Within PBEsol, the band of the Mo-O stretch of O bonded to Mo and two Ti (one mode per cell) at the reacting site before the step MoO2Cl* → MoO2* + Cl* (earlier: MoO2Cl2 dissociates at its bond to Cl) on bare anatase TiO2(101) (1.2 nm² cell) is found to have a d_avg of the bonds involved in the stretching mode of 1.816 angstrom.
Within ωB97X-D3(BJ), the transition state of the gas-phase protolysis Mo(CH2CHCH2)4 + N2H4 → Mo(CH2CHCH2)3(NH2NH) + CH3CHCH2 (singlet path) is found to have a length of the forming H–C bond of 1.31 angstrom and a MBO of the forming H–C bond of 0.67.